DFT results

We ran Boltzmann equation in r²SCAN on SrTh2GeNb2O12 in C2/c, No. 15 (temperature: 600) and found that its mean width of the phonons, as a share of their frequency, at 600 K by the Boltzmann equation in r2SCAN is 5.84 % and its share of the lattice thermal conductivity that is tunnelling between modes at 600 K by the Boltzmann equation in r2SCAN is 46.82 %.